We ran r2SCAN on Mg$_{2}$OSe in #59 and found that its square root of the per-axis mean-square displacement (MSD) of Mg at 298 K is 0.090 Å, its square root of the per-axis mean-square displacement (MSD) of O at 298 K is 0.074 Å and its square root of the per-axis mean-square displacement (MSD) of Se at 298 K is 0.081 Å.